First-principles data

crystal & space group & method & result & lab value \\
\hline
Li2NaSi & R-3m, no. 166 & DFT-r2SCAN & crystal density 1.26 g/cm³; cohesive energy per atom 2.27 eV per atom; total DOS at the Fermi energy 0.226 per eV per atom & - \\
MnRuAs & P4/nmm & DFT-r2SCAN & crystal density 8.05 g/cm³; energy relative to competing phases 34 meV atom⁻¹; cohesive energy per atom 4.48 eV per atom; total DOS at the Fermi energy 0.44 per eV per atom & - \\
TiZrPb2O6 & P4mm, no. 99 & r2SCAN+rVV10 & crystal density 7.95 g/cm³; energy relative to competing phases 18 meV atom⁻¹; cohesive energy per atom 6.10 eV per atom & - \\
Co2NiTeO6 & R3, no. 146 & r2SCAN+U & crystal density 6.22 g/cm³; energy relative to competing phases 1 meV atom⁻¹ & - \\
LaCd & Pmma & DFT-PBEsol & crystal density 7.57 g/cm³; total DOS at the Fermi energy 0.90 per eV per atom & - \\
CuNb6Ge & Pm-3, no. 200 & DFT-r2SCAN & crystal density 8.56 g/cm³; energy relative to competing phases 91 meV atom⁻¹; cohesive energy per atom 5.90 eV per atom; total DOS at the Fermi energy 1.23 per eV per atom & - \\
NiSb2 & Pnnm, no. 58 & DFT-r2SCAN & crystal density 7.92 g/cm³; energy relative to competing phases -22 meV atom⁻¹; cohesive energy per atom 3.44 eV per atom; total DOS at the Fermi energy 0.42 per eV per atom & density = 8.01 g/cm³ (marcasite, 298 K) \\
LaBN2 & P-6, no. 174 & DFT-r2SCAN & crystal density 4.80 g/cm³; energy relative to competing phases 274 meV atom⁻¹; cohesive energy per atom 6.21 eV per atom & - \\
TlGeBr3 & R-3 & DFT-PBE & crystal density 4.21 g/cm³; energy relative to competing phases -7 meV atom⁻¹; cohesive energy per atom 2.69 eV per atom & - \\
TlCs3Cl4 & Pm-3m, no. 221 & DFT-r2SCAN & crystal density 3.81 g/cm³; energy relative to competing phases 23 meV atom⁻¹; cohesive energy per atom 3.12 eV per atom & - \\
B2 TiOs & Pm-3m & DFT-r2SCAN & crystal density 13.52 g/cm³; energy relative to competing phases -275 meV atom⁻¹; cohesive energy per atom 7.21 eV per atom; total DOS at the Fermi energy 0.16 per eV per atom & - \\
CuSi2P3 & Imm2 & DFT-r2SCAN & crystal density 3.30 g/cm³; cohesive energy per atom 4.17 eV per atom; total DOS at the Fermi energy 0.048 per eV per atom & - \\
AuLi2Ge & F-43m, no. 216 & DFT-PBEsol & crystal density 8.11 g/cm³; total DOS at the Fermi energy 0.25 per eV per atom & - \\
NaAs & P2_12_12_1, no. 19 & r2SCAN+rVV10 & crystal density 3.44 g/cm³; energy relative to competing phases 6 meV atom⁻¹; cohesive energy per atom 2.60 eV per atom & - \\
ZnTl2I4 & P2_1, no. 4 & r2SCAN+rVV10 & crystal density 6.02 g/cm³; energy relative to competing phases 1 meV atom⁻¹; cohesive energy per atom 2.45 eV per atom & - \\
Fe2UB2 & I4/mmm, no. 139 & DFT-r2SCAN & crystal density 11.22 g/cm³; energy relative to competing phases 135 meV atom⁻¹; cohesive energy per atom 5.66 eV per atom; total DOS at the Fermi energy 0.60 per eV per atom & - \\
Sn2ZnIr2Ti2 & R3m, no. 160 & DFT-r2SCAN & crystal density 10.68 g/cm³; energy relative to competing phases 32 meV atom⁻¹; cohesive energy per atom 5.11 eV per atom & - \\
IrRu & R-3m, no. 166 & DFT-r2SCAN & crystal density 17.58 g/cm³; energy relative to competing phases 40 meV atom⁻¹; cohesive energy per atom 6.72 eV per atom; total DOS at the Fermi energy 0.81 per eV per atom & - \\
IrLi2Si & F-43m, no. 216 & DFT-HSE06 & crystal density 8.10 g/cm³ & - \\
B2O3 & P4_12_12, no. 92 & r2SCAN+rVV10 & crystal density 1.68 g/cm³; cohesive energy per atom 6.72 eV per atom & B2O3 (amorphous): density = 1.85 g/cm³ (glass); B2O3 (phase not stated): cohesive energy = 754.43 kcal/mol (single crystal, atomization enthalpy at 298.15 K) \\
Pd5Th3Ba2P5 & P3m1, no. 156 & DFT-r2SCAN & crystal density 8.37 g/cm³; cohesive energy per atom 5.24 eV per atom; total DOS at the Fermi energy 0.426 per eV per atom & - \\
CsNb3O12SeTe & P6_3, no. 173 & DFT-r2SCAN & crystal density 4.66 g/cm³; energy relative to competing phases -10 meV atom⁻¹; cohesive energy per atom 5.51 eV per atom & - \\
Rb3Au3Sb2 & R-3m & r2SCAN+rVV10 & crystal density 7.02 g/cm³; energy relative to competing phases -35 meV atom⁻¹; cohesive energy per atom 2.95 eV per atom & - \\
SrKSb & Pnma, no. 62 & DFT-r2SCAN & crystal density 3.43 g/cm³; energy relative to competing phases -45 meV atom⁻¹; cohesive energy per atom 2.72 eV per atom & - \\